1. Heusler alloy TiRu₂Ge(100) surface: r2SCAN work function 3.49 eV
2. clinopyroxene CoCaSi₂O₆, ion: Li, by: interstitial, directions: 1: r²SCAN+U (on a learned potential's structures, which DFT didn't relax again where its forces were small, with any size correction from that potential's own relaxations) migration barrier for interstitial Li along the easiest path 0.549 eV
3. Co₂B(211) surface in I4/mcm, no. 140: r2SCAN (remark: on (211), nearest to Co) barrier to splitting adsorbed H2O in r2SCAN 0.86 eV, barrier to splitting gaseous H2O in r2SCAN 0.19 eV, energy of H2O's fragments side by side in r2SCAN -0.93 eV, transition-state energy for splitting H2O in r2SCAN 0.189 eV
4. Na₃GeTe₃ in C2/c, no. 15: r²SCAN+rVV10 density 3.99 g/cm³, energy above competing phases 30 meV/atom, cohesive energy 2.90 eV/atom; vs experiment: Na3GeTe3 (monoclinic): density = 3.91 g/cm³ (X-ray density)
5. Zr₂₁S₈ in I4/m, no. 87: r2SCAN elongation of the equilibrium shape 1.06, flatness of the equilibrium shape 1, share of the equilibrium shape on its main form of face 22 %, mean surface energy of the equilibrium shape 1.60 J/m², formation energy of a 5 nm particle -0.778 eV per atom, sphericity of the equilibrium shape 0.96
6. V₂Tl₄O₇ in P3̄m1, no. 164, oxygen monovacancy (v_O): the study of a defect (r²SCAN, against HSE06's band edges) mid-gap formation energy of an O vacancy at the oxygen-poor limit 0.79 eV
7. Nb₂Ba₅O₁₀ in Cmc2₁, no. 36: G0W0 from r²SCAN calculated excess of the least direct gap over the band gap by G0W0, before the exciton 0.02 eV
8. Mg7HgCd8Te8Se8 in P1: HSEsol volume 30.1 Å³/atom
9. Sn₂Nb(011) surface in Fddd, no. 70: r2SCAN work function 4.17 eV
10. Sc4GaS3 in I4/mmm: r²SCAN+rVV10 formation energy -1.78 eV/atom
11. PtZn₃Cd₈Te₁₂ in P1, no. 1: r²SCANh volume 32.5 Å³/atom
12. In₅P₃Te₃ in Cm, no. 8: HSE06 calculated least direct gap 0.99 eV, calculated band gap with spin-orbit coupling 0.88 eV, density 5.26 g/cm³, energy above competing phases 32 meV/atom
13. Nb₃SbTe₃(123̄0) surface in P6₃/m, no. 176: r²SCAN+rVV10 surface energy 1.00 J/m2
14. CIPS (InCuP₂S₆) in Cc, no. 9: r2SCAN formation energy -0.45 eV/atom
15. In₃Hg₈K₃(013) surface in Immm, no. 71: r²SCAN+rVV10 surface energy 0.49 J/m2
16. MoWNb₂ in Fm3̄m, no. 225: r2SCAN bulk modulus 235 GPa
17. epsilon-InSe: DD-RSH-CAM with spin-orbit coupling calculated excess of the least direct gap over the band gap by DD-RSH-CAM 0.00 eV
18. K2TlGdI6 in C2: r2SCAN formation energy -1.48 eV/atom
19. AuTeO₃Br in P1̄, no. 2: r²SCAN+rVV10 volume 18.9 Å³/atom
20. Sr24Hf5ZrO36 in P-3: r2SCAN volume 15.7 Å³/atom
21. ZnPd₁₆Si₁₅ in Cm, no. 8: r2SCAN volume 14.8 Å³/atom
22. AlFe₆Ge(113) surface in P4/mmm, no. 123: r2SCAN work function 4.52 eV
23. HgIr₂Tb₂ in C2/c, no. 15, neutral terbium monovacancy (VTb): r2SCAN (remark: 4f moments left out) change of the net moment by a vacancy 0.00 μB
24. MgO: r2SCAN electronic permittivity behind the polarons 3.00, static permittivity behind the polarons 9.8, mean energy of the longitudinal polar phonons 89 meV
25. InTi₅ in Cmmm, no. 65: r2SCAN calculated band gap 0.00 eV
26. Al₂AuZr(211) surface in P4/mmm, no. 123: r2SCAN work function 4.01 eV
27. Sc3MgO in Pm-3m: r²SCAN+rVV10 bulk modulus 92 GPa
28. Sc3Zr5N8 in R-3m, compare: mixture: PBEsol band gap in PBEsol 0.00 eV
29. sudburyite (PdSb) in P63/mmc, (10-10) surface, slab: large: RPBE adsorption energy of OH by RPBE 0.47 eV, adsorption energy of OOH by RPBE 3.85 eV, adsorption energy of OH less that of OOH by RPBE -3.377 eV
30. Ni₅CaB₂(001) surface in Immm, no. 71, nonmagnetic calculation: r2SCAN surface energy 2.04 J/m2
31. ZnLiCl₃ in C2/m, no. 12: HSE06 calculated band gap 6.09 eV
32. γ-Zn₃P₂O₈(011) surface: r2SCAN ionization energy 7.55 eV